Simulation summary

Compound  Space group  Theory  Result
LaPt4In  F-43m  PBEsol with spin–orbit coupling  plasma energy 2.9 eV; root mean square Fermi speed 0.36 ×10⁶ m/s; states of both spins at Fermi level 0.46 per eV per atom; electron phonon coupling lambda 0.73; transport electron phonon coupling 0.72; phonon energy below which half of the transport coupling lies 5.7 meV
ScPdPt2  P4/mmm  PBEsol with spin–orbit coupling  plasma energy 4.3 eV; root mean square Fermi speed 0.36 ×10⁶ m/s; coupling weighted logarithmic mean phonon energy 14 meV; coupling weighted root mean square phonon energy 16 meV; lambda times mean square phonon energy 77 meV²; phonon energy below which half of lambda lies 14 meV
Zr5CSb3  P63/mcm  PBEsol with spin–orbit coupling  plasma energy 2.2 eV; root mean square Fermi speed 0.22 ×10⁶ m/s; states of both spins at Fermi level 0.70 per eV per atom; electron phonon coupling lambda 0.60; transport electron phonon coupling 0.60; phonon energy below which half of the transport coupling lies 16 meV
purple gold (AuAl2)  -  r2SCAN  plasma energy 7.7 eV; root mean square Fermi speed 1.19 ×10⁶ m/s; coupling weighted logarithmic mean phonon energy 19 meV; coupling weighted root mean square phonon energy 27 meV; lambda times mean square phonon energy 260 meV²; phonon energy below which half of lambda lies 30 meV
Sc3PtGa5  P-62m  r2SCAN  plasma energy 2.6 eV; root mean square Fermi speed 0.44 ×10⁶ m/s; states of both spins at Fermi level 0.23 per eV per atom; electron phonon coupling lambda 0.16; transport electron phonon coupling 0.17; phonon energy below which half of the transport coupling lies 22 meV
L21 Ni2ZrSn  -  r2SCAN  plasma energy 4.0 eV; root mean square Fermi speed 0.44 ×10⁶ m/s; coupling weighted logarithmic mean phonon energy 8.3 meV; coupling weighted root mean square phonon energy 11 meV; lambda times mean square phonon energy 87 meV²; phonon energy below which half of lambda lies 7.8 meV
YNi12B6  R-3m  r2SCAN  plasma energy 3.3 eV; root mean square Fermi speed 0.30 ×10⁶ m/s; coupling weighted logarithmic mean phonon energy 26 meV; coupling weighted root mean square phonon energy 35 meV; lambda times mean square phonon energy 320 meV²; phonon energy below which half of lambda lies 25 meV
Sc5Bi4Se  I4/mmm  PBEsol with spin–orbit coupling  plasma energy (a) 2.8 eV; plasma energy (c) 1.8 eV